{"formula": "bare GaN(10-10)", "case": "C atom (bonded to 3 H and Pt; C-Pt 2.04 Å; one of 2 alike) of intact adsorbed Pt(MeCp)Me3, coverage 1.01 per nm²", "xc": "r2SCAN on r2SCAN+rVV10 geometries", "remark": "partly dissociated, with a bond stretched by over 18%; at best metastable, as a reacted form is lower", "ground-state partial charge on C from Bader analysis [e]": -0.07, "net Bader charge of the core-ionized carbon atom, core-hole charge included [e]": -1.02, "extra electrons in the adsorbate's Bader volumes with the core hole relative to the ground state (overestimate of charge transfer)": 0.33, "initial-state C 1s CLS range over like atoms (max − min) [eV]": 0.17}
{"formula": "CHOH adsorbed on I-precovered Mo(110) with 5.3 I atoms per nm²", "case": "1.12 nm² cell", "xc": "r2SCAN+rVV10//rev-vdW-DF2", "remark": "the same calculation in rev-vdW-DF2 missed its lab check on clean surfaces; an adsorbed state may be short-lived", "coverage-induced change in adsorption energy from the clean surface (positive if weaker) [eV]": 0.68}
{"formula": "thermal ALD of RuSi using Ru3(CO)12 followed by SiCl4 and then H2 on Ru/Si-terminated CsCl-type RuSi(110)", "case": "doses: 10 Pa for 2 s then 100 Pa for 10 s then 100 Pa for 10 s, with 5 s purges", "xc": "a mean-field microkinetic model on rev-vdW-DF2 (worse than guessing on published processes)", "remark": "this model missed its lab check; growth from the precursor alone may be false; the model has no sink for the precursor's carbon, so any that stays limits growth; unlimited, CVD-like growth from an endless supply of gas, off the film's composition, with solid SiO2 favoured", "net Ru atom uptake per ALD cycle at 100 °C [atoms/nm²]": 0.95, "net Si atom uptake per ALD cycle at 100 °C [atoms/nm²]": 0.22}
{"formula": "adsorbed-state dissociation Al(CH3CH(CH2)CH3)Cl2* → AlCl2* + CH3CH(CH2)CH3* on RuAl(110) terminated by both Al and Ru", "xc": "rev-vdW-DF2", "transition-state Al–C bond length for the bond being broken [Å]": 2.33, "imaginary frequency of the transition state (magnitude, rigid slab) [1/cm]": 103, "q_ads(TS), net Bader charge [e]": 0.08, "zero-point energy correction to the forward activation energy [eV]": -0.01}
{"formula": "Co_1 on Re(0001)", "xc": "RPBE", "remark": "the same calculation in r2SCAN+rVV10 missed its lab check on metal adatoms", "adatom binding energy relative to the free atom (negative = bound) [eV]": -3.670}
{"formula": "α-Ga2O3", "sg": "R-3c", "case": "N on O's site, charge +5, N relaxed off the site, like an interstitial beside a vacancy, no free-carrier scattering, 1e20 defects/cm³, averaged over directions", "xc": "PBEsol (partly with r2SCAN force constants) + T-matrix and Boltzmann transport", "remark": "the same calculation in r2SCAN missed its lab check on dopants that give free carriers; the defect's scattering is probably a little low", "lattice contribution to thermal conductivity at 300 K including boundary scattering with Lb = 20 nm [W m-1 K-1]": 4.18, "lattice contribution to thermal conductivity at 300 K including boundary scattering with Lb = 100 nm [W m-1 K-1]": 5.64, "lattice contribution to thermal conductivity at 300 K including boundary scattering with Lb = 1000 nm [W m-1 K-1]": 7.88}
{"formula": "low-density non-crystalline InGaZnO4 (mass density 5.53 g/cm³)", "case": "O atom (of those within 4 Å) whose 1s level changes most at an O vacancy holding one H (charge -1; with two electrons trapped on metals)", "xc": "HSE06 on r2SCAN geometries", "remark": "such values missed their lab check; a learned potential made the glass; some sites may ionize in a larger cell; some sites aren't minima in HSE06; some sites include a lasting rearrangement of the glass; most sites are probably less stable than at charge +1", "average absolute ¹⁷O quadrupole coupling constant C_Q for 29 sites [MHz]": 4.19, "smallest absolute ¹⁷O quadrupole coupling constant C_Q among 29 sites [MHz]": 1.80, "maximum absolute nuclear quadrupole coupling constant C_Q of oxygen-17 among 29 sites [MHz]": 6.22, "SD (1σ) of abs(C_Q) for ¹⁷O over 29 sites [MHz]": 1.46, "mean magnitude of the ¹⁷O quadrupolar coupling constant C_Q over the 3 sites coordinated by 2 In and 2 Zn [MHz]": 2.76}
{"formula": "HfO2", "sg": "Pca21", "case": "interstitial Ag", "xc": "DD-RSH-CAM", "remark": "this charge state isn't settled", "closest silver–oxygen distance, charge state -5 [Å]": 2.20}
{"formula": "BiSbTe3", "sg": "P2/m", "case": "Si(Bi) center, an ordered alloy, in the growth that favours it most, with chemical potentials relative to the elements of -0.42 eV for Si and -0.67 eV for Bi", "xc": "r2SCAN+rVV10 with HSE06 band edges", "remark": "an unsure finite-size correction; not checked against measurements", "formation energy at the VBM for charge state +1 [eV]": 1.03, "formation energy at the VBM for charge state -1 [eV]": 1.16, "defect formation enthalpy with the Fermi energy at midgap [eV]": 0.85}
{"formula": "HBr adsorbed on α-quartz SiO2(0001) with 9.7 F per nm²", "case": "coverage 0.70 per nm², intact", "xc": "r2SCAN+rVV10", "Q_Bader(adsorbate), net [e]": 0.03, "ΔE_vac on adsorption [eV]": 0.02}
{"formula": "aqueous cleavage of the Si-O bond of Si(CH2CH2CF3)(OH)2-OSiH3 (a cluster model of a low-k film or a silane's monolayer) by HF with H3O⁺", "case": "3 further explicit waters, etchant at 1 mol/L, its parts already together, associative path", "xc": "ωB97M-V/SMD//B3LYP-D4", "remark": "this method missed its lab check", "TS4 Gibbs energy ΔG referenced to the separate reactants at 25 °C (Si–O bond rupture) [kJ mol⁻¹]": 43.8, "Gibbs free energy of the product complex relative to the separated reactants at 25 °C [kJ mol⁻¹]": 17.4}
{"formula": "In_4 on ML 1T-PtSe2", "case": "lowest flat-lying form", "xc": "r2SCAN+rVV10", "min. d(In–In), intracluster [Å]": 3.05, "shortest bond length to surface Se [Å]": 2.78, "total Bader charge of the cluster [e]": 1.37, "net Hirshfeld spin moment of the cluster [Bohr magnetons]": 0.0, "binding energy of the cluster to the surface, relative to the free cluster in the same frozen geometry (positive if bound) [eV]": 3.76}